Calculated properties

When the reaction O-H* + Mo(cht)(CO)3 → O-Mo(CO)3(cht·H)* (Mo(cht)(CO)3 = tricarbonyl(cycloheptatriene)molybdenum) at a full inhibitor layer of bis(dimethylamino)dimethylsilane (bound by SiMe2(NMe2)2 + H* → SiC4H12N* + C2H7N; 2.1 per nm²) on amorphous SiO2 with 4.1 OH per nm² (1.45 nm² cell) is calculated with rev-vdW-DF2//r2SCAN+rVV10 (remark: not checked against measurements; one patch of a glass that a learned potential made; the slab has a lower form), the transition-state energy (relative to the separated reactants) is 1.10 eV, the activation barrier (from the adsorbed state) is 1.88 eV, the shift of the transition-state energy by the inhibitor (inhibited less uninhibited surface, each at its best site) is 1.06 eV and the reaction energy (from the separated reactants to the adsorbed products) is 0.51 eV.